Computed values

Formula & Space group & Case & Functional & Remark & Result & measured \\
\hline
InAlO3 & Pm-3m & - & DFT-PBE & - & compression modulus 180 GPa & - \\
RhCoAl2 & P4/mmm & uniaxial [100] strain of -0.75% & DFT-PBE & - & c-axis length 2.956 Å; mass density 7.108 g/cm3; avg. NN distance rNN 2.532 Å; d_min(Al–first shell) 2.532 Å; d_max from Al to its first coordination shell 2.546 Å; average transverse strain 0.200 % & - \\
KNaSbNbO6 & F-43m & -1.5% biaxial strain parallel to (110) & PET-OMAD-S (machine-learned potential) & - & V/N 12.2 Å^3/atom & - \\
rutile ZnF2 & - & uniaxial [001] strain of -3% & DFT (LDA) & - & calculated electronic band gap 3.37 eV & unstrained ZnF2 (P42/mnm): band gap 7.0 eV \\
AuAsZr2O6 & P4/mmm & - & MACE-MPA-0 (machine-learned potential) & without LO-TO splitting & highest optical phonon frequency at Γ 698 1/cm & - \\
Li3NbS4 & P-43m & - & DFT (r2SCAN) & - & compression modulus 12 GPa & - \\
ordered InTe0.5Se0.25S0.25 & P3m1 & - & HSE06@PBE & - & calculated electronic band gap 0.28 eV & - \\
LuTaO4 & Cmmm & - & DFT-PBEsol & - & formation energy per atom -3.30 eV per atom & - \\